DFT results

crystal & space group & case & theory & inverse hole lifetime due to polar phonons in the impurity-free crystal at 900 K [per ps] & S (AMSET, p = 10¹⁹ cm⁻³, T = 900 K) [μV/K] \\
\hline
Sn3As3P & I213 & temperature: 900, bands: hse06, carriers: holes, doping: 19 & AMSET without the carriers' screening of phonons (r2SCAN's bands fitted to HSE06's, with spin-orbit coupling) & 40.4 & 528 \\